Computed values

DD-PBE0 on HSE06 geometries gives the Mg_{In}–Zn_{In} pair in bixbyite indium(III) oxide (charge -1, spin 1/2, on the In site with 6 O at a mean 2.18 Å and the In site with 6 O at a mean 2.19 Å, about C1 symmetry, nucleus: In with 6 O at 2.15 to 2.20 Å, 2.17 Å from the atom with the most spin) (remark: this charge is never the stable one) a quadrupolar coupling constant CQ of ¹¹⁵In of -124 MHz and a local spin population from Voronoi analysis of -0.008 electrons.